DFT results

| compound | space group | case | theory | remark | result |
|---|---|---|---|---|---|
| zincblende aluminum arsenide | F-43m, #216 | Cu_Al defect | DD-RSH-CAM | - | distance from the Cu atom to its nearest neighbour, As (charge -1) 2.44 Å; displacement of the Cu atom from the lattice site (charge -1) 0.00 Å; distance from the Cu atom to its nearest neighbour, As (charge -2) 2.40 Å; displacement of the Cu atom from the lattice site (charge -2) 0.01 Å |
| alpha-arsenic tritelluride | - | Cu_i defect | DD-RSH-CAM | this charge state isn't settled | distance from the Cu atom to its nearest neighbour, As (charge +1) 2.46 Å |
| cubic ordered In0.75Al0.25As | P-43m, #215 | Cu_In defect, chemically ordered alloy | DD-RSH-CAM | - | distance from the Cu atom to its nearest neighbour, As (charge -1) 2.48 Å; displacement of the Cu atom from the lattice site (charge -1) 0.01 Å; distance from the Cu atom to its nearest neighbour, As (charge -2) 2.41 Å; displacement of the Cu atom from the lattice site (charge -2) 0.01 Å |
| CuAu-ordered Ga0.5Al0.5As | - | Cu_Ga defect, chemically ordered alloy | DFT-r2SCAN | this charge state isn't settled | distance from the Cu atom to its nearest neighbour, As (charge 0) 2.37 Å; displacement of the Cu atom from the lattice site (charge 0) 0.03 Å |